DFT results

monoclinic C14H9N3O3 (space group P2_1, #4) by r²SCAN+rVV10 → electron effective mass 11.00 m_e
Rb3LiZn2F8 (space group P-3m1) by HSE06 → calculated least direct gap 7.24 eV, calculated band gap with spin-orbit coupling 7.23 eV
triclinic Tl3S5 (space group P-1, #2) by r²SCAN+rVV10 → volume 26 Å³/atom
TmCuGe (space group P63/mmc) by r²SCAN → reflectance (450 nm) 40 %, reflectance (550 nm) 56 %, reflectance (633 nm) 62 %, reflectance (650 nm) 61 %
orthorhombic UPdNaS3 (space group Cmcm, #63) by r²SCAN shifted to the HSE06 gap → refractive index at long wavelengths 3.07, electronic permittivity 9.44, refractive index at 589 nm 2.70, birefringence at long wavelengths 0.836, birefringence at 589 nm 0.768, onset of direct absorption at 1 per μm 1.37 eV
monoclinic RhCuAg2F6 (space group P2_1/c, #14) by r²SCAN → electron mass (normal to the ab plane) 0.49 m_e, electron mass (along a) 0.50 m_e, electron mass (along b) 0.50 m_e
orthorhombic Nb2CaO6 (space group Pbcn, #60) by r²SCAN → gap slope with pressure -19.2 meV/GPa, calculated gap slope with log volume 1.92 eV, hydrostatic bulk modulus 99.9 GPa
monoclinic Lu5CsSe8 (space group C2/m, #12) by r²SCAN+rVV10 → formation energy -2.1 eV/atom
monoclinic AlMn3Li2O8 (space group C2/m, #12) by r²SCAN+U → formation energy -2.3 eV/atom
Ag3Au4In2 (space group C2/m) by r²SCAN → electrons per atom (filled shells, Ag 4d) 9.8, band centre from the Fermi level (filled shells, Ag 4d) -4.94 eV, electrons per atom (filled shells, Au 5d) 9.7, band centre from the Fermi level (filled shells, Au 5d) -4.69 eV, electrons per atom (filled shells, In 5s) 1.4, band centre from the Fermi level (filled shells, In 5s) -6.10 eV
monoclinic Sn5Ga2Ba5 (space group C2/m, #12) by r²SCAN → resistivity times mean free path along worst axis 124 ×10⁻¹⁶ Ω m²
Cr2Ni9Sb (space group P4/mmm) by r²SCAN → electrons per atom (filled shells, Sb 5p) 3.6, band centre from the Fermi level (filled shells, Sb 5p) -5.48 eV